Simulation summary

Formula  Symmetry  Case  Theory  Moment within spheres of topmost atoms (V) [μB]
Cs2KVF6  R-3m, rhombohedral  (11-20)-oriented surface, top layer 2 F, then Cs2KVF2  r2SCAN+U  1.50